First-principles data

Compound  Space group  Case  Theory  Calculated smallest direct gap [eV]
KSrI<sub>3</sub>  No. 63  at 2 GPa  hybrid DFT (HSE06)  4.857